First-principles data

monoclinic HfO₂, Lu–Ti defect pair (Lu_Hf–Ti_Hf), charge +1, spin 1, about C1 symmetry, nucleus: Lu with 7 O at 2.14 to 2.30 Å, part of the defect, 3.88 Å from the atom with the most spin by r2SCAN on HSE06 geometries → local spin population from Voronoi analysis 0.007 electrons